DFT results

[r2SCAN] SiAsN3 (P21), (10-1) surface: E_vac − E_VBM = 7.04 eV